Task: estimate the GW (G₀W₀@r2SCAN) result for HgAlPSe in Pca2$_{1}$ (start: r²SCAN).
Answer: calculated electronic band gap 2.30 eV